First-principles data

Task: estimate the r2SCAN+SOC result for Ti2NbSi2 (space group No. 127) (uniaxial [110] strain of +1.5%).
Answer: density of states within about 0.2 eV of the Fermi level 0.447 states/eV per atom, energy relative to the unstrained cell 2.979 meV/atom and uniaxial stress, positive in tension 4.019 GPa

Q: What does DFT-PBEsol give for Sr2NbSnO6 (space group No. 87)?
A: The density of states within about 0.2 eV of the Fermi level is 0.188 states/eV per atom.